{"formula": "cubic aluminum", "sg": "Fm-3m, #225", "case": "under uniaxial strain perpendicular to (100), in-plane lattice parameters fixed", "xc": "r²SCAN", "true tensile stress (at 1.2% tensile strain) [GPa]": 1.64, "true tensile stress (at 3% tensile strain) [GPa]": 3.85, "true tensile stress (at 6% tensile strain) [GPa]": 6.88, "true tensile stress (at 9% tensile strain) [GPa]": 9.23, "true tensile stress (at 12% tensile strain) [GPa]": 11.0, "true tensile stress (at 15% tensile strain) [GPa]": 12.4}
{"formula": "cubic rhodium", "sg": "Fm-3m, #225", "case": "under uniaxial tension along [111], all other stress components relaxed", "xc": "GGA-PBEsol", "remark": "past the first instability in r2SCAN", "true tensile stress (at 25% tensile strain) [GPa]": 42.2, "true tensile stress (at 27.5% tensile strain) [GPa]": 40.9}
{"formula": "orthorhombic titanium disilicide", "sg": "Fddd, #70", "case": "structure type C54, axis convention c > a > b, tensile axis [110], other σij = 0", "xc": "GGA-PBEsol", "true tensile stress (at 21.2% tensile strain) [GPa]": 17.2, "true tensile stress (at 22.5% tensile strain) [GPa]": 26.5, "true tensile stress (at 25% tensile strain) [GPa]": 26.4}
{"formula": "AlN", "sg": "P63mc", "case": "ordered alloy with Sn on 1 of 8 Al sites, wurtzite structure, neutral Al7SnN8 cell of symmetry P3m1, in tension along [0001], other stresses relaxed", "xc": "GGA-PBEsol", "true tensile stress (at 13.1% tensile strain) [GPa]": 29.3}
{"formula": "silicon", "sg": "Fd-3m, #227", "case": "ordered substitutional alloy with O occupying 1/16 of the Si sites, neutral Imm2 Si15O cell, uniaxial tension along [111], other stress components relaxed", "xc": "GGA-PBEsol", "remark": "the cell distorts with no load, and only one orientation of that was followed", "true tensile stress (at 1% tensile strain) [GPa]": 1.36, "true tensile stress (at 2.5% tensile strain) [GPa]": 3.31, "true tensile stress (at 5% tensile strain) [GPa]": 6.45, "true tensile stress (at 7.5% tensile strain) [GPa]": 9.33, "true tensile stress (at 10% tensile strain) [GPa]": 11.9, "true tensile stress (at 12.5% tensile strain) [GPa]": 14.0}
{"formula": "tetragonal tungsten disilicide", "sg": "I4/mmm, #139", "case": "C11b, uniaxial tension along [100] superimposed on a constant 4 GPa hydrostatic pressure, remaining stresses relaxed, stress and strain zeroed at the hydrostatic state", "xc": "r²SCAN", "true tensile stress (at 1% tensile strain) [GPa]": 4.29, "true tensile stress (at 2.5% tensile strain) [GPa]": 10.2, "true tensile stress (at 5% tensile strain) [GPa]": 19.1, "true tensile stress (at 7.5% tensile strain) [GPa]": 26.7, "true tensile stress (at 10% tensile strain) [GPa]": 33.2, "true tensile stress (at 12.5% tensile strain) [GPa]": 38.8}
{"formula": "TaN", "sg": "Fm-3m", "case": "in tension along [100], other stresses relaxed", "xc": "GGA-PBEsol", "remark": "in r2SCAN the structure is unstable, or nearly so, even before it's strained", "true tensile stress (at 15% tensile strain) [GPa]": 28.0}
{"formula": "GaN", "sg": "P63mc", "case": "wurtzite structure, in uniaxial strain normal to (11-20), lateral lattice held", "xc": "r²SCAN", "true tensile stress (at 18% tensile strain) [GPa]": 38.7, "true tensile stress (at 21% tensile strain) [GPa]": 40.3, "true tensile stress (at 24% tensile strain) [GPa]": 41.0, "true tensile stress (at 27% tensile strain) [GPa]": 40.8, "true tensile stress (at 30% tensile strain) [GPa]": 39.8}
{"formula": "cubic tantalum", "sg": "Im-3m, #229", "case": "constant hydrostatic P = −2 GPa, tension ∥ [111], other σij relaxed, σ and ε referenced to the state under P alone", "xc": "GGA-PBEsol", "remark": "past the first instability in r2SCAN", "true tensile stress (at 20% tensile strain) [GPa]": 21.5, "true tensile stress (at 22.5% tensile strain) [GPa]": 23.6, "true tensile stress (at 25% tensile strain) [GPa]": 25.3, "true tensile stress (at 27.5% tensile strain) [GPa]": 26.8, "true tensile stress (at 30% tensile strain) [GPa]": 28.1, "true tensile stress (at 32.5% tensile strain) [GPa]": 28.7}
{"formula": "cubic nickel monoaluminide", "sg": "Pm-3m, #221", "case": "under uniaxial strain perpendicular to (100), in-plane lattice parameters fixed", "xc": "r²SCAN", "remark": "run without spin, though a magnetic state lies lower at the highest stress; past the first instability in r2SCAN", "true tensile stress (at 39% tensile strain) [GPa]": 32.5, "true tensile stress (at 42% tensile strain) [GPa]": 33.3, "true tensile stress (at 45% tensile strain) [GPa]": 34.1, "true tensile stress (at 48% tensile strain) [GPa]": 34.7, "true tensile stress (at 51% tensile strain) [GPa]": 35.2, "true tensile stress (at 54% tensile strain) [GPa]": 35.5}
{"formula": "BaTiO3", "sg": "P4mm", "case": "tetragonal perovskite structure, in tension along [100], other stresses relaxed", "xc": "RPBE", "remark": "in r2SCAN the structure is unstable, or nearly so, even before it's strained", "true tensile stress (at 30% tensile strain) [GPa]": 15.5, "true tensile stress (at 32.5% tensile strain) [GPa]": 15.2}
{"formula": "cubic germanium", "sg": "Fd-3m, #227", "case": "pulled along [100] under a steady isostatic pressure of 4 GPa, otherwise free to deform, stress and strain zeroed after pressurization", "xc": "GGA-PBEsol", "true tensile stress (at 15% tensile strain) [GPa]": 14.0, "true tensile stress (at 17.5% tensile strain) [GPa]": 15.5, "true tensile stress (at 20% tensile strain) [GPa]": 16.6, "true tensile stress (at 22.5% tensile strain) [GPa]": 17.1, "true tensile stress (at 25% tensile strain) [GPa]": 16.5}